DFT results

[DD-PBE0 on HSE06 geometries] 4H-silicon carbide, O–vacancy complex (OC–VSi), 4H polytype, charge +1, spin 3/2, on the hexagonal site of C and the quasi-cubic site of Si, about Cs symmetry, nucleus: C with 3 Si at 1.84 to 1.85 Å, with the most spin, mean of 3 alike (remark: a state with opposed spins is lower; not HSE06's ground state): isotropic ¹³C hyperfine coupling constant = 31.5 MHz, axial component b of the carbon-13 hyperfine tensor (A∥ = a + 2b) = 20.9 MHz, Voronoi spin population of the atom = 0.744 electrons